First-principles data

* Sc4AsSe3 [I4/mmm]: DFT (PBEsol) (remark: without LO-TO splitting) highest phonon wavenumber at q = 0 (without LO–TO splitting) 266 cm⁻¹
* Y3AlN [Pm-3m]: DFT (r2SCAN) (remark: without LO-TO splitting) highest phonon wavenumber at q = 0 (without LO–TO splitting) 426 cm⁻¹
* Hf3Pt2PdAl3 [P-62m]: hybrid DFT (HSE06) (remark: without LO-TO splitting) highest phonon wavenumber at q = 0 (without LO–TO splitting) 322 cm⁻¹
* Zr2Zn3Al3 [Pmmm]: PET-MAD-S 1.6 (machine-learned potential) (remark: without LO-TO splitting) highest phonon wavenumber at q = 0 (without LO–TO splitting) 334 cm⁻¹
* LuAl2CNO [R-3m]: MACE-MPA-0+D3(BJ) (machine-learned potential) (remark: without LO-TO splitting) highest phonon wavenumber at q = 0 (without LO–TO splitting) 743 cm⁻¹
* Ru2RhAl4 [R-3m]: PET-OMat-S (machine-learned potential) (remark: without LO-TO splitting) highest phonon wavenumber at q = 0 (without LO–TO splitting) 347 cm⁻¹
* Ca4Ag4Bi3Sb [I4mm]: DFT (r2SCAN) (remark: without LO-TO splitting) highest phonon wavenumber at q = 0 (without LO–TO splitting) 169 cm⁻¹
* NbPt2 [Fd-3m]: hybrid DFT (HSE06) (remark: without LO-TO splitting) highest phonon wavenumber at q = 0 (without LO–TO splitting) 306 cm⁻¹
* CaB2O3F2 [P31m]: SevenNet-0 (machine-learned potential) (remark: without LO-TO splitting) highest phonon wavenumber at q = 0 (without LO–TO splitting) 1002 cm⁻¹
* SrEu4Mg [P4/mmm]: MACE-MPA-0 (machine-learned potential) (remark: without LO-TO splitting) highest phonon wavenumber at q = 0 (without LO–TO splitting) 162 cm⁻¹
* CuAs3O8 [C2/m]: DFT (PBEsol) (remark: without LO-TO splitting) highest phonon wavenumber at q = 0 (without LO–TO splitting) 886 cm⁻¹
* Al3PAs2 [I-4m2]: SevenNet-0+D3(BJ) (machine-learned potential) (remark: without LO-TO splitting) highest phonon wavenumber at q = 0 (without LO–TO splitting) 406 cm⁻¹
* Co2Pt2Ni3 [Cm]: SevenNet-l3i5 (machine-learned potential) (remark: without LO-TO splitting) highest phonon wavenumber at q = 0 (without LO–TO splitting) 254 cm⁻¹
* FeCo4Ga5 [P4/mmm]: SevenNet-l3i5 (machine-learned potential) (remark: without LO-TO splitting) highest phonon wavenumber at q = 0 (without LO–TO splitting) 254 cm⁻¹
* Cu4Ga4SeSTe6 [Pm]: PET-MAD-S 1.6 (machine-learned potential) (remark: without LO-TO splitting) highest phonon wavenumber at q = 0 (without LO–TO splitting) 258 cm⁻¹
* Al2SeS [R3m]: rev-vdW-DF2 (remark: without LO-TO splitting) highest phonon wavenumber at q = 0 (without LO–TO splitting) 466 cm⁻¹
* AuGaO2 [P63/mmc]: MACE-MPA-0 (machine-learned potential) (remark: without LO-TO splitting) highest phonon wavenumber at q = 0 (without LO–TO splitting) 583 cm⁻¹
* TiVGe2 [Pmm2]: PET-OMAD-S (machine-learned potential) (remark: without LO-TO splitting) highest phonon wavenumber at q = 0 (without LO–TO splitting) 349 cm⁻¹
* Ga2Al4P5As [Cm]: PET-OMAD-S+D3(BJ) (machine-learned potential) (remark: without LO-TO splitting) highest phonon wavenumber at q = 0 (without LO–TO splitting) 451 cm⁻¹
* La3Cu2Ge4 [C2/m]: MACE-MPA-0 (machine-learned potential) (remark: without LO-TO splitting) highest phonon wavenumber at q = 0 (without LO–TO splitting) 221 cm⁻¹
* YLu2Ag3 [P4/mmm]: SevenNet-l3i5 (machine-learned potential) (remark: without LO-TO splitting) highest phonon wavenumber at q = 0 (without LO–TO splitting) 116 cm⁻¹
* Be2STe [I-42d]: MACE-MPA-0 (machine-learned potential) (remark: without LO-TO splitting) highest phonon wavenumber at q = 0 (without LO–TO splitting) 507 cm⁻¹
* AsAl3N2P2 [P3m1]: PET-OMat-S (machine-learned potential) (remark: without LO-TO splitting) highest phonon wavenumber at q = 0 (without LO–TO splitting) 640 cm⁻¹
* Ca3Ga [P4/mmm]: DFT (r2SCAN) (remark: without LO-TO splitting) highest phonon wavenumber at q = 0 (without LO–TO splitting) 166 cm⁻¹